Crystal & Symmetry & Case & Method & Remark & Result \\
\hline
Sn$_{3}$Ge$_{4}$ & P$\bar{1}$, #2 & neutral vacancy on the tin sublattice ($\mathrm{V_{Sn}}$) (site 3 of 3), simulation box of 28 atoms & GGA-PBEsol & - & density of states within about 0.4 eV of the Fermi level 0.271 states/eV per atom \\
Sc$_{6}$WSb$_{2}$ & P31m, #157 & substitutional magnesium impurity at the scandium site ($\mathrm{Mg_{Sc}}$) (11-fold site), substituted fraction x = 1/18 & r2SCAN meta-GGA & - & lattice constant a 7.584 Å; lattice constant c 4.146 Å; mean distance from the doped site to its 11 nearest neighbours 3.254 Å; change in volume per atom 0.207 % \\
L1₂-ordered Pt$_{3}$Ag & - & substitutional scandium impurity at the platinum site ($\mathrm{Sc_{Pt}}$), substituted fraction x = 1/24 & GGA-PBEsol & - & substitution energy -3.32 eV \\
HfRhSi & - & (100) slab, ~13 Å thick, outermost Hf replaced by Nb & HSE06 hybrid DFT & - & work function 3.52 eV \\
BaIr$_{2}$BP & I4mm, #107 & substitutional carbon impurity at the boron site ($\mathrm{C_{B}}$), substituted fraction x = 1/5 & TM & doubtful: it includes the strain energy of another functional's geometry & substitution energy 1.68 eV \\
Pd$_{16}$Se$_{7}$ & I$\bar{4}$3m, #217 & substitutional platinum impurity at the palladium site ($\mathrm{Pt_{Pd}}$) (6-fold site), substituted fraction x = 1/32 & r²SCAN+rVV10 & - & density of states within about 0.4 eV of the Fermi level 0.566 states/eV per atom \\
SrMg$_{2}$Rh & Cmcm, #63 & substitutional indium impurity at the magnesium site ($\mathrm{In_{Mg}}$), substituted fraction x = 1/16 & r2SCAN meta-GGA & - & density of states within about 0.4 eV of the Fermi level 0.497 states/eV per atom \\
ZrCo$_{5}$ & F$\bar{4}$3m, #216 & substitutional nickel impurity at the cobalt site ($\mathrm{Ni_{Co}}$) (16-fold site), substituted fraction x = 1/20 & GGA-PBEsol & - & density of states within about 0.4 eV of the Fermi level 1.380 states/eV per atom; spin polarisation near the Fermi level -67.92 %; net spin moment of the cell 24.89 μB; largest spin moment on one atom 1.673 μB \\